Calculated properties

La2AsTe (R-3m) / PBEsol / bulk modulus: 66 GPa
ZnCuY4 (P4/mmm) / MACE-MPA-0 (machine-learned potential) / bulk modulus: 51 GPa
Cu2AgSbSe4 (I-42m) / PET-MAD-S 1.6 (machine-learned potential) / bulk modulus: 59 GPa
Heusler InPd2Ti / BEEF-vdW / bulk modulus: 132 GPa
CsSr2NaCl6 (R3) / PET-OMAD-S (machine-learned potential) / bulk modulus: 21 GPa
Sc2SnSi3O11 (P1) / HSE06+D3(BJ) / bulk modulus: 49 GPa
ordered Ge0.25Si0.75O2 (Pmmm) / PET-OMAD-S (machine-learned potential) / bulk modulus: 269 GPa
Mg2Ba2As2O (I4/mmm) / PBEsol / bulk modulus: 44 GPa
TaZr3N (Pm-3m) / HSE06 / bulk modulus: 164 GPa
AlMgNS (P4/mmm) / PBEsol / bulk modulus: 128 GPa
IrPdO4 (Cmmm) / HSE06 / bulk modulus: 265 GPa
Cr2WV (Fm-3m) / PET-OMAD-S (machine-learned potential) / bulk modulus: 242 GPa
Be2MgHgSe4 (I-4) / PET-OMat-S (machine-learned potential) / bulk modulus: 57 GPa
SnCu2Ni (P4/mmm) / r²SCAN / bulk modulus: 147 GPa
Sc2InAlN4 (R-3m) / PET-OMAD-S (machine-learned potential) / bulk modulus: 204 GPa
ordered HgS0.25Se0.75 (Cm) / PBEsol / bulk modulus: 53 GPa